Computed values

## tetragonal Pb₂ZrO₂Se₂ (No. 139)
r2SCAN+SOC results
electron effective mass m*: 0.34 mₑ

## cubic USi₃ (No. 221), +0.5% (001) biaxial strain
DFT-HSE06 results
remark: without LO-TO splitting
maximum zone-center phonon frequency (no LO-TO splitting): 319 1/cm